Calculated properties

ScPt5Si [P4/mmm] by PBEsol → ρ 16.15 g/cc, energy relative to competing phases -20 meV atom⁻¹, electronic DOS g(EF) 0.37 per eV per atom
In2IrO6 [P42/mnm] by r²SCAN → ρ 7.79 g/cc, energy relative to competing phases 62 meV atom⁻¹, E_coh per atom 4.50 eV per atom
Ga1 Mn2 Ni3 [No. 194] by r²SCAN → ρ 7.87 g/cc, energy relative to competing phases 65 meV atom⁻¹, E_coh per atom 4.17 eV per atom, electronic DOS g(EF) 0.61 per eV per atom
MgBeHfS4 [Pnma] by r²SCAN → ρ 4.20 g/cc, energy relative to competing phases 71 meV atom⁻¹, E_coh per atom 4.91 eV per atom
O9 V3 Y1 [No. 15] by r²SCAN → ρ 2.69 g/cc, energy relative to competing phases 33 meV atom⁻¹, E_coh per atom 6.18 eV per atom
Cu16 Gd7 Hf1 O32 [No. 1] by r2SCAN+U → ρ 7.56 g/cc, energy relative to competing phases 12 meV atom⁻¹
TiRuIrAl [Pmma] by r²SCAN → ρ 10.97 g/cc, E_coh per atom 6.41 eV per atom, electronic DOS g(EF) 0.104 per eV per atom
alpha-NaVO3 [C2/c] by PBEsol → ρ 2.87 g/cc, energy relative to competing phases -36 meV atom⁻¹; vs experimental value: density = 2.91 g/cm³ (α, monoclinic, single crystal, calculated from measured cell, X-ray density)
ordered Hf0.5Zr1.5Se [No. 99] by r²SCAN → ρ 7.87 g/cc, energy relative to competing phases 74 meV atom⁻¹, E_coh per atom 5.73 eV per atom, electronic DOS g(EF) 0.47 per eV per atom
Co1 Ge1 Ni6 [No. 225] by r²SCAN → ρ 9.25 g/cc, energy relative to competing phases 32 meV atom⁻¹, E_coh per atom 4.66 eV per atom, electronic DOS g(EF) 0.77 per eV per atom
Ba1 Ga2 O6 Zr1 [No. 2] by r²SCAN → ρ 5.19 g/cc, energy relative to competing phases 36 meV atom⁻¹, E_coh per atom 5.83 eV per atom
CsSc6NiIr5Al2Te2 [P-4m2] by r²SCAN → ρ 8.05 g/cc, energy relative to competing phases 44 meV atom⁻¹, E_coh per atom 5.62 eV per atom, electronic DOS g(EF) 0.34 per eV per atom